DFT-r2SCAN predicts that RuGa2O5 in P2/m, #10 has a largest atom-resolved magnetic moment of 1.15 μB.
r2SCAN+U predicts that Cs4Mn3(AsF6)F9 in P21/m has a largest atom-resolved magnetic moment of 4.28 μB, a saturation magnetisation μ_0M_s of 0.00 T and a ferromagnetic stabilization energy relative to the lowest competing magnetic order of -19 meV per magnetic atom.
DFT-r2SCAN predicts that GaCuF6 in Fm-3m, #225 has a largest atom-resolved magnetic moment of 1.26 μB, a saturation magnetisation μ_0M_s of 0.00 T and a ferromagnetic stabilization energy relative to the lowest competing magnetic order of -47.3 meV per magnetic atom.
DFT-r2SCAN gives VFe2Ge in Fm-3m, #225 a largest atom-resolved magnetic moment of 1.81 μB, a saturation magnetisation μ_0M_s of 0.00 T and a Fermi-level spin polarization magnitude of 0.00 %.
DFT-r2SCAN gives Co2Rh3 in P-3m1 a largest atom-resolved magnetic moment of 2.21 μB, a saturation magnetisation μ_0M_s of 0.00 T, a Fermi-level spin polarization magnitude of 0.00 % and a ferromagnetic stabilization energy relative to the lowest competing magnetic order of -8 meV per magnetic atom.
DFT-r2SCAN gives FeTh in I41/amd, #141 a largest atom-resolved magnetic moment of 2.36 μB, a saturation magnetisation μ_0M_s of 0.00 T, a Fermi-level spin polarization magnitude of 0.00 % and a ferromagnetic stabilization energy relative to the lowest competing magnetic order of -23.1 meV per magnetic atom.
DFT-r2SCAN predicts that MoGaZnO4 in P4322, #95 has a largest atom-resolved magnetic moment of 1.13 μB, a saturation magnetisation μ_0M_s of 0.00 T and a ferromagnetic stabilization energy relative to the lowest competing magnetic order of -249.2 meV per magnetic atom.
r2SCAN+U predicts that NiIn3O6 in P-3 (remark: the magnetic order is undecided) has a largest atom-resolved magnetic moment of 1.15 μB, a saturation magnetisation μ_0M_s of 0.10 T, a Fermi-level spin polarization magnitude of 100 % and a ferromagnetic stabilization energy relative to the lowest competing magnetic order of 0.0 meV per magnetic atom.
DFT-r2SCAN gives RuCu3O4 in C2/m, #12 (remark: the magnetic order is undecided) a largest atom-resolved magnetic moment of 0.75 μB, a saturation magnetisation μ_0M_s of 0.00 T and a Fermi-level spin polarization magnitude of 0.00 %.
r2SCAN+U gives MoFeF6 in C2/m, #12 (remark: the magnetic order is undecided) a largest atom-resolved magnetic moment of 4.09 μB, a saturation magnetisation μ_0M_s of 0.06 T and a ferromagnetic stabilization energy relative to the lowest competing magnetic order of -58 meV per magnetic atom.
r2SCAN+U gives Zn2CoMnO4 in Pc a largest atom-resolved magnetic moment of 3.98 μB, a saturation magnetisation μ_0M_s of 0.00 T and a ferromagnetic stabilization energy relative to the lowest competing magnetic order of -94 meV per magnetic atom.
DFT-r2SCAN predicts that AlPtMn2 in P4/mmm, #123 has a largest atom-resolved magnetic moment of 3.75 μB, a saturation magnetisation μ_0M_s of 0.00 T, a Fermi-level spin polarization magnitude of 0.00 % and a ferromagnetic stabilization energy relative to the lowest competing magnetic order of -71 meV per magnetic atom.